Computed values

We ran HISS on Ge₄Ir (P3₁21) and found that its calculated band gap is 0.00 eV.
We ran MACE-MPA-0 (machine-learned potential) on Hf₂S₁₀TiZr₂ (R3m) and found that its lowest optical phonon at the zone centre (negative if imaginary) is 32.86 cm⁻¹.
When Ge (P43212) (-0.5% biaxial strain in the (001) plane) is calculated with DFT (PBEsol), the hole mass (harmonic mean over directions) is 0.167 m_e, the energy relative to the unstrained cell is 0.518 meV/atom and the mean in-plane stress, positive in tension is -0.792 GPa. As measured, unstrained Ge (Fd-3m) has a hole mass of 0.37 m_e (averaged mass).
When CaO₃Pd (P6₃mc) is calculated with AM05 (remark: doubtful), the electron effective mass is 3.68 electron masses.
When AsB₃GaN₃ (P3m1) is calculated with DFT (PBEsol), the bulk modulus is 216 GPa.
We ran SCAN on ScNbRuIn (P4mm) and found that its formation energy is -0.45 eV per atom.
We ran rev-vdW-DF2 on SrIn2O4 (I4/mmm) and found that its hole mass (harmonic mean over directions) is 1.654 m_e, its shear modulus (Hill average) is 51.53 GPa, its Young's modulus (Hill average) is 135.0 GPa, its elastic constant C11 is 204.2 GPa and its elastic constant C12 is 41.04 GPa.
We ran HSE06 hybrid DFT on Au7AgCuSn3 (Imm2) and found that its volume is 18.5 Å³ per atom.